Simulation summary

reaction Ru(PhEt)* → Ru(cyclo[C(CH2CH2)CHCHCHCHCH])* + H* on Ru(10-15) precovered with 13.3 O per nm², 1.35 nm² cell, PhEt: ethylbenzene by harmonic transition-state theory on r²SCAN+rVV10//rev-vdW-DF2 (remark: the same calculation in rev-vdW-DF2 missed its lab check on clean surfaces' barriers; the surface itself rearranges; the search may have missed a lower arrangement of the layer) => 200 °C forward rate constant, log10(k/s⁻¹) -10.4, 300 °C forward rate constant, log10(k/s⁻¹) -6.5, 400 °C forward rate constant, log10(k/s⁻¹) -3.8
a-InGaO (In:Ga = 1:1), O atom (neighbours Ga at 1.98 Å (which has 5 O), In at 2.03 Å (4 O), In at 2.16 Å (5 O); 2.78 Å from the defect) at an O vacancy (charge +2; the missing O was bonded to 1 In and 2 Ga; nearest metals In at 2.4 Å, Ga at 2.9 Å, In at 3.3 Å, Ga at 3.4 Å and Ga at 3.5 Å), broadening of 1 eV, energy axis shifted so the ZnO peak matches experiment by r²SCAN with half a core hole (remark: not checked against measurements; a learned potential made the glass; includes a lasting rearrangement of the glass) => O K-edge absorption cross section at the 1st of 3 peaks 0.72 Mb, O K-edge XAS intensity at the top of peak 2 of 3 (as a cross section) 0.99 Mb, O K-edge XAS peak height (absolute cross section, 3rd of 3 peaks) 0.71 Mb
a shorted capacitor of tetragonal (P4mm) PbTiO3 (001) between Au(001) electrodes, 17 cation planes thick, ending in PbO, fcc Au strained to fit the film, abrupt single-domain model by RPBE on r²SCAN+rVV10 geometries (remark: the same calculation in HSE06 missed its lab check; the electrode is strained by up to 5.7%) => electron Schottky barrier height with polarization pointing away from the interface 1.36 eV, electron barrier height for polarization directed toward the interface 0.31 eV, Schottky barrier for holes Φ$_{Bp}$ (P away from the contact) 0.36 eV, hole Schottky barrier height with polarization pointing toward the interface 1.41 eV
hexagonal boron nitride, magnesium substitutional on boron, at the measured lattice, charge 0, spin 1/2, about C1 symmetry, nucleus: N with 2 B at 1.42 to 1.43 Å and 1 Mg at 1.99 Å, with the most spin by HSE06 hybrid DFT => ¹⁴N A-tensor eigenvalue of smallest magnitude 17.3 MHz, principal component of A(¹⁴N) with the second-largest magnitude 19.5 MHz, largest-magnitude principal value of the ¹⁴N hyperfine tensor 113 MHz, part of the ¹⁴N hyperfine constant a$_{iso}$ due to core-electron spin polarization -31.4 MHz
In-Ga-Zn oxide (amorphous, 1:1:2 metal atomic ratio), Ga atom (bonded to 4 O at 1.82 to 1.87 Å), defect-free quenched configuration #7 by LAK on r²SCAN geometries (remark: such values missed their lab check; a learned potential made the glass) => quadrupole interaction constant C_Q of the ⁷¹Ga nucleus -7.0 MHz
hafnon (hafnium silicate), nitrogen substitutional on oxygen next to a boron substitutional on silicon, charge -1, spin 1/2, about Cs symmetry, nucleus: Si with 4 O at 1.62 to 1.63 Å, 4.12 Å from the atom with the most spin by r²SCAN on HSE06 geometries => Voronoi atomic spin population ρ 0.000 electrons
slab of hexagonal wurtzite ZnO(0001) in contact on both sides with the W-terminated surface of short-circuited WN(0001) electrodes, 8 cation planes thick, NiAs-type WN strained to fit the film, single domain, at the interface that the polarization points toward by r²SCAN+rVV10 (remark: not checked against measurements; an interface reacted; the film reconstructed here) => height of the first electrode layer above the film's outermost cations 2.27 Å, Δz$_{buckling}$ (first electrode layer) 0.08 Å, Bader charge summed over the near half of the electrode, per interface area 3.58 e/nm², mean Bader charge q$_{Bader}$ of the film's outermost O -1.19 e, largest outward offset of the film's O from its terminal cation layer 1.02 Å
4H-silicon carbide, fluorine in an interstitial position next to a scandium substitutional on silicon, 4H polytype, charge -1, spin 1/2, on the quasi-cubic site of Si, about C1 symmetry, nucleus: Si with 1 F at 1.88 Å and 4 C at 1.89 to 1.97 Å, 1.92 Å from the atom with the most spin by PBEsol on HSE06 geometries (remark: this charge is never the stable one; the isotropic part lacks core polarization) => isotropic hyperfine interaction with the ²⁹Si nucleus 17.6 MHz, ²⁹Si anisotropic HFCC A$_{aniso}$ (A∥ = A$_{iso}$ + 2A_aniso) -0.40 MHz